HSE06 on r²SCAN geometries run on a-InGaZnO4 (low density, 5.53 g/cc), Ga atom (bonded to 4 O; 3.89 Å from the defect) at an O vacancy (charge +2; the missing O was bonded to 2 In and 1 Zn; nearest metals In at 2.2 Å, In at 2.4 Å, Zn at 2.6 Å, Zn at 3.7 Å and Zn at 3.7 Å) (remark: such values missed their lab check; a learned potential made the glass) finished: nuclear quadrupole coupling constant C_Q of ⁷¹Ga = 27.2 MHz
HSE06 on r²SCAN geometries run on amorphous In-Ga-Zn oxide (In:Ga:Zn = 5:1:6), Ga atom (bonded to 4 O at 1.84 to 1.88 Å), defect-free, quenched sample 4 (remark: such values missed their lab check; a learned potential made the glass) finished: nuclear quadrupole coupling constant C_Q of ⁷¹Ga = -13.0 MHz
r2SCAN meta-GGA run on amorphous In-Ga-Zn oxide (In:Ga:Zn = 4:1:1), Ga atom (bonded to 5 O; 2.22 Å from the defect) at an O vacancy (charge +2; the missing O was bonded to 2 In and 2 Ga; nearest metals Ga at 2.2 Å, In at 2.3 Å, In at 2.5 Å, Ga at 2.8 Å and Zn at 3.3 Å) (remark: such values missed their lab check; a learned potential made the glass; includes a lasting rearrangement of the glass) finished: nuclear quadrupole coupling constant C_Q of ⁷¹Ga = 19.5 MHz, asymmetry ηQ of the quadrupole coupling tensor = 0.35
r2SCAN meta-GGA run on amorphous In-Ga-Zn-O (In:Ga:Zn = 1:4:1), Ga atom (with a share of the trapped electrons; neighbours O at 1.84, 1.85 and 1.97 Å; nearest metal Ga at 2.46 Å; 1.34 Å from the defect) at an O vacancy (charge 0; the missing O was bonded to 1 In and 2 Ga; nearest metals Ga at 1.3 Å, Ga at 1.6 Å, In at 2.2 Å, In at 3.4 Å and Ga at 3.4 Å) (remark: such values missed their lab check; a learned potential made the glass) finished: nuclear quadrupole coupling constant C_Q of ⁷¹Ga = 27.7 MHz, asymmetry ηQ of the quadrupole coupling tensor = 0.50
r2SCAN meta-GGA run on amorphous In-Ga-Zn-O (In:Ga:Zn = 1:3:2), Ga atom (bonded to 4 O at 1.84 to 1.91 Å), defect-free, melt-quenched sample 3 (remark: such values missed their lab check; a learned potential made the glass) finished: nuclear quadrupole coupling constant C_Q of ⁷¹Ga = 8.4 MHz, asymmetry ηQ of the quadrupole coupling tensor = 0.62
HSE06 on r²SCAN geometries run on amorphous In-Ga-Zn oxide (In:Ga:Zn = 1:1:2), Ga atom (bonded to 5 O; 3.63 Å from the defect) at interstitial H (charge -1; as a hydroxyl; nearest metals Zn at 2.5 Å, In at 2.6 Å, Zn at 2.6 Å, Zn at 2.9 Å and Zn at 3.0 Å) (remark: such values missed their lab check; a learned potential made the glass; it may ionize in a larger cell; metals trap two of the electrons, and in HSE06 such forms are almost never as stable as charge +1; includes a lasting rearrangement of the glass) finished: nuclear quadrupole coupling constant C_Q of ⁷¹Ga = 17.7 MHz
LAK on r²SCAN geometries run on amorphous In-Ga-Zn oxide (In:Ga:Zn = 2:3:1), Ga atom (bonded to 5 O at 1.88 to 2.11 Å), defect-free, quenched sample 1 (remark: such values missed their lab check; a learned potential made the glass) finished: nuclear quadrupole coupling constant C_Q of ⁷¹Ga = -9.3 MHz
HSE06 on r²SCAN geometries run on amorphous In-Ga oxide (In:Ga = 1:5), Ga atom (neighbours O at 1.86, 1.87, 1.89, 2.07 and 2.21 Å; nearest metal Ga at 2.72 Å; 3.47 Å from the defect) at interstitial H (charge +1; as a hydroxyl; nearest metals Ga at 2.3 Å, Ga at 2.6 Å, Ga at 2.6 Å, Ga at 2.7 Å and Ga at 2.9 Å) (remark: such values missed their lab check; a learned potential made the glass) finished: nuclear quadrupole coupling constant C_Q of ⁷¹Ga = 25.6 MHz, asymmetry ηQ of the quadrupole coupling tensor = 0.75